Computed values

According to LAK on r2SCAN geometries, a Ga atom (bonded to 5 O; 2.62 Å from the defect) at interstitial H (charge +1; as a hydroxyl; nearest metals Ga at 2.5 Å, In at 2.6 Å, Ga at 2.6 Å, Ga at 2.7 Å and In at 2.8 Å) in indium gallium oxide (amorphous, 1 In per 5 Ga) (remark: such values missed their lab check; a learned potential made the glass; the sign means little, as η is near 1) has a C_Q(⁷¹Ga) of 16.7 MHz. According to r2SCAN, a Ga atom (bonded to 5 O; to 4 O without the defect; 2.59 Å from the defect) at interstitial H (charge -1; as a hydroxyl; nearest metals Ga at 2.4 Å, Ga at 2.6 Å, Zn at 2.6 Å, Ga at 2.7 Å and Zn at 2.9 Å) in gallium zinc oxide (amorphous, 5 Ga per 1 Zn) (remark: such values missed their lab check; a learned potential made the glass; metals trap two of the electrons; includes a lasting rearrangement of the glass) has a C_Q(⁷¹Ga) of 26.3 MHz and a quadrupolar asymmetry parameter η$_{Q}$ of 0.33.